DFT results

| compound | symmetry | system | theory | remark | result | lab value |
|---|---|---|---|---|---|---|
| Ga4BPAs4 | Imm2, orthorhombic | - | DFT-r2SCAN | - | cell volume per atom 20.3 A^3/atom | - |
| TiVGe4 | F222 | +0.8% biaxial strain in the (001) plane | DFT-r2SCAN | - | d_max from Ti to its first coordination shell 2.866 Å; relative change in the (001) interplanar spacing -0.379 % | - |
| Co2NiGe | P4/mmm, tetragonal | - | DFT-HSE06 | doubtful | elastic stiffness c11 177.3 GPa; elastic stiffness c12 187.8 GPa; elastic stiffness c13 98.07 GPa; elastic stiffness c33 253.0 GPa; elastic stiffness c44 75.15 GPa | - |
| ZrNbN | P4/nmm, tetragonal | - | PET-OMat-S (machine-learned potential) | - | lowest ω_opt(Γ) (< 0 if imaginary) 129.1 cm-1 | - |
| Cu4Zn2SiGeS8 | C2 | +1% uniaxial strain along [010] | DFT-HSE06 | - | theoretical lowest direct band-gap energy E_dir 2.325 eV | - |
| Ti4CoAu | P4/mmm, tetragonal | - | MACE-MPA-0 (machine-learned potential) | without LO-TO splitting | top zone-centre optical mode 299 cm-1 | - |
| Sc3AuGa3Ge2 | P-62m, hexagonal | at the lattice parameters of Sc3NiGa3Ge2 | DFT-r2SCAN | - | compression modulus 128 GPa | - |
| tetragonal BaTiO3 | P4mm, tetragonal | -2.4% [110] uniaxial strain | DFT (LDA) | - | strain energy 6.906 meV atom⁻¹; stress along the uniaxial loading direction (positive for tension) -7.371 GPa | - |
| CoIrPt4Al8 | C2/m, monoclinic | -0.8% (010) biaxial strain | DFT-r2SCAN | - | d_max from Co to its first coordination shell 2.940 Å; relative change in the (010) interplanar spacing 0.593 % | - |
| Zr4PSe5 | C2/m | - | GFN1-xTB (tight binding) | - | average DOS within approximately ±0.2 eV of the Fermi level 3.619 states/eV per atom | - |
| CuTlTe2 | I-42d, tetragonal | - | PET-MAD-S 1.6 (machine-learned potential) | - | lowest ω_opt(Γ) (< 0 if imaginary) 44.91 cm-1 | - |
| BaCdH4F8 | F222 | - | HSE06+BSE | - | binding energy of the lowest Q = 0 exciton 1.784 eV; lowest bright exciton energy 6.289 eV; BSE refractive index at 589 nm 1.491 | - |
| SrGe2I6 | C2/m | - | GW (G₀W₀@r2SCAN) | - | theoretical lowest direct band-gap energy E_dir 3.528 eV | - |
| Hf2ZrVSe8 | C2/m, monoclinic | - | r2SCAN+rVV10 | - | magnetization M 0.10 Bohr magnetons per atom | - |
| SrBaZrVO6 | F-43m, cubic | - | DFT (LDA) | doubtful: it includes the strain energy of another functional's geometry | ΔH_f -3.40 eV per atom | - |
| MnPtPd2 | P4/mmm, tetragonal | - | DFT-PBEsol | without LO-TO splitting | top zone-centre optical mode 229 cm-1 | - |
| K2MoF6 | P-3m1, trigonal | - | TPSS | - | cell volume per atom 16.5 A^3/atom | - |
| BaPbIrGe2 | I4mm, tetragonal | - | DFT-HSE06 | - | average DOS within approximately ±0.2 eV of the Fermi level 0.289 states/eV per atom; Hill shear modulus 42.16 GPa; Young's modulus (Voigt–Reuss–Hill average) 108.4 GPa; elastic stiffness c11 159.7 GPa; elastic stiffness c12 44.39 GPa; elastic stiffness c13 51.53 GPa | - |
| MgPb3S2SeTe | I4mm, tetragonal | ε = +1.6% along [110], all other strain components zero | MS1 | - | theoretical E_g 0.84 eV | - |
| Ir5GaAl4 | P4/mmm, tetragonal | strained +4.5% in shear between [110] and [001] | rSCAN | - | average DOS within approximately ±0.2 eV of the Fermi level 0.286 states/eV per atom; strain energy 10.47 meV atom⁻¹; τ_shear 5.537 GPa | - |
| Ga4NPAs2 | P3m1, trigonal | - | vdW-DF-C09 | doubtful: it includes the strain energy of another functional's geometry | ΔH_f -0.23 eV per atom | - |
| Y4FeNi3 | I4/mmm | - | r2SCAN+rVV10 | - | average DOS within approximately ±0.4 eV of the Fermi level 0.697 states/eV per atom | - |
| In7GaTe3Se5 | P3m1, trigonal | - | r2SCAN+D3(BJ) | - | theoretical lowest direct band-gap energy E_dir 0.387 eV | - |
| NpN | P6_3mc, hexagonal | - | DFT (LDA) | - | magnetization M 1.95 Bohr magnetons per atom | NpN (NaCl type, Fm-3m): saturation moment per atom 0.7 μB (extrapolated to 0 K) |